RuB2-type osmium diboride, geometry optimized at the r²SCAN level, axis convention a < c < b
functional: LAK + Boltzmann transport with a constant mean free path
remark: the same calculation in r2SCAN missed its lab check; the mean Hall coefficient's sign depends on the scattering that is assumed
ordinary weak-field Hall coefficient at 295 K (negative if electron-like) (field along a): -0.425 ×10⁻¹⁰ m³/C
ordinary weak-field Hall coefficient at 295 K (negative if electron-like) (field along b): -2.74 ×10⁻¹⁰ m³/C
ordinary weak-field Hall coefficient at 295 K (negative if electron-like) (field along c): 2.28 ×10⁻¹⁰ m³/C
ordinary weak-field Hall coefficient at 295 K (negative if electron-like) (averaged over directions): -0.296 ×10⁻¹⁰ m³/C

NiRhP in P-62m, r2SCAN structure
functional: r²SCAN + Boltzmann transport with a constant relaxation time
remark: this method missed its lab check on Hall coefficients for a constant mean free path; the mean Hall coefficient's sign depends on the scattering that is assumed
ordinary weak-field Hall coefficient at 295 K (negative if electron-like) (field along a): 1.14 ×10⁻¹⁰ m³/C
ordinary weak-field Hall coefficient at 295 K (negative if electron-like) (field along c): -2.54 ×10⁻¹⁰ m³/C
ordinary weak-field Hall coefficient at 295 K (negative if electron-like) (averaged over directions): -0.083 ×10⁻¹⁰ m³/C